tetragonal Y2Sc2InN5 [I4/mmm], (110)-oriented surface, 4.7 Å thick; r2SCAN+rVV10; IP: 3.4 eV
w-BN [P63mc], (11-20) surface, 10.2 Å film; r²SCAN; computed energy band gap: 4.6 eV [expt.: bulk BN (hexagonal, P63/mmc): band gap = 5.9 eV (direct)]